With DFT-PBEsol, we obtain for diffusion of the pair of substitutional Ru and a vacancy on Al sites along the Σ3 (112)[1-10] symmetric tilt grain boundary in CsCl-type RhAl (remark: not checked against measurements; the defect's lowest form includes an antisite, and might come apart; a path might leave an antisite behind; not relaxed in its magnetic state; a lower path may exist) an excess migration barrier over bulk for the easiest direction of -0.90 eV and a migration barrier in the easiest direction minus the bulk's, plus the segregation energy of -1.96 eV.
Calculations on diffusion of the pair of substitutional S and a vacancy on Sc sites along the Σ5 (310)[001] symmetric tilt grain boundary in L12 Al3Sc with RPBE (remark: not checked against measurements; a path might leave an antisite behind; may depend on the cell's width; a lower path may exist) yield an excess migration barrier over bulk for the easiest direction of -0.58 eV and a migration barrier in the easiest direction minus the bulk's, plus the segregation energy of -2.13 eV.
Calculations on diffusion of the pair of substitutional Al and a vacancy on Ta sites along the Σ13 (31-40) twin boundary in WC-type TaN with DFT-PBEsol (remark: not checked against measurements; not relaxed in its magnetic state) yield an excess migration barrier over bulk for the easiest direction of -0.65 eV and a migration barrier in the easiest direction minus the bulk's, plus the segregation energy of -2.35 eV.